With HSE06, as a correction to r2SCAN+rVV10, we obtain for monoclinic Mg₂ZnS₃(010) surface in Cc a HSE06 ionization potential of 7.07 eV and an E_vac − EC (HSE06) of 2.91 eV.

With HSE06, as a correction to r2SCAN+U+rVV10, we obtain for inverse spinel nickel gallium oxide(001) surface in Imma (remark: about 2.3 eV less on a face of like energy) a HSE06 ionization potential of 9.08 eV and an E_vac − E_CBM (HSE06, most stable face) of 5.92 eV.

With HSE06, as a correction to r2SCAN+rVV10, we obtain for the (101̄) face of monoclinic Al₂Te₃ (dialuminum tritelluride) in Cc a HSE06 ionization potential of 5.71 eV and an E_vac − E_CBM (HSE06, most stable face) of 3.63 eV.

Calculations on orthorhombic CaNb₂O₄(010) surface in Pbcm with HSE06, as a correction to r2SCAN+rVV10 yield a HSE06 ionization potential of 1.97 eV and an E_vac − EC (HSE06) of -0.14 eV.

Calculations on monoclinic MnGaF₅(112̄) surface in C2/c with HSE06, as a correction to r2SCAN+rVV10 yield a HSE06 ionization potential of 7.98 eV and an E_vac − E_CBM (HSE06, most stable face) of 3.14 eV.

Calculations on the (10-10) surface of Li3LuO3 in R-3 with HSE06, as a correction to r2SCAN (remark: about 1.4 eV more on a face of like energy) yield a HSE06 ionization potential of 5.31 eV and an E_vac − EC (HSE06) of -0.98 eV.

With HSE06, as a correction to r2SCAN+U+rVV10, we obtain for the (110) face of triclinic LiMnO(AsO₄) in P1̄ (remark: about 0.6 eV more on a face of like energy) a HSE06 ionization potential of 8.48 eV and an E_vac − E_CBM (HSE06, most stable face) of 5.67 eV.

With HSE06, as a correction to r2SCAN, we obtain for the (001) surface of Hf3SnO8 in P2 (against: GaAs) a HSE06 ionization potential of 8.35 eV and an E_vac − EC (HSE06) of 2.84 eV.

With HSE06, as a correction to r2SCAN+rVV10, we obtain for orthorhombic PtGeSe(100) surface in Pca2₁ (atoms: as cut) a HSE06 ionization potential of 5.75 eV and an E_vac − EC (HSE06) of 4.66 eV.

Calculations on wurtzite-derived beryllium silicon nitride(010) surface (atoms: as cut) with HSE06, as a correction to r2SCAN+rVV10 yield a HSE06 ionization potential of 6.89 eV and an E_vac − EC (HSE06) of 0.40 eV.

Calculations on the (001) surface of CuInGeS4 in I-4 with HSE06, as a correction to r2SCAN+rVV10 yield a HSE06 ionization potential of 6.04 eV and an E_vac − E_CBM (HSE06, most stable face) of 4.09 eV.

With HSE06, as a correction to r2SCAN+rVV10, we obtain for rhombohedral CdGaSbS(112̄0) surface in R3m a HSE06 ionization potential of 5.03 eV and an E_vac − E_CBM (HSE06, most stable face) of 4.12 eV.

Calculations on the (101) face of tetragonal Cd₃SiO₅ (cadmium oxyorthosilicate) in P4/nmm with HSE06, as a correction to r2SCAN+rVV10 yield a HSE06 ionization potential of 6.93 eV and an E_vac − EC (HSE06) of 4.38 eV.

Calculations on cubic barium zirconium oxide(100) surface in Pm3̄m with HSE06, as a correction to r2SCAN+rVV10 (remark: from the mean of two faces 1.6 eV apart) yield a HSE06 ionization potential of 5.44 eV and an E_vac − E_CBM (HSE06, most stable face) of 0.73 eV.

Calculations on the (110) surface of MgTe in F-43m with HSE06, as a correction to r2SCAN yield a HSE06 ionization potential of 6.36 eV and an E_vac − EC (HSE06) of 3.09 eV.

With HSE06, as a correction to r2SCAN+rVV10, we obtain for scheelite-type CaZnF₄(001) surface a HSE06 ionization potential of 10.30 eV and an E_vac − EC (HSE06) of 2.46 eV.